pristine Ni(111), surface Ni atom (bonded to 9 Ni, and to Cl of the adsorbate; level with the adsorbate-free surface's top heavy atom; one of 3 alike) beside the adsorbed product of the step MoO2Cl2 → MoO2Cl* + Cl*, adsorbed at a surface density of 1.20 × 10¹⁴ per cm²
functional: r²SCAN+rVV10
remark: the product may have lower forms
shortest Ni–Ni bond length: 2.40 Å
maximum Ni–Ni bond length: 2.52 Å
Ni–Cl bond length to the adsorbate: 2.30 Å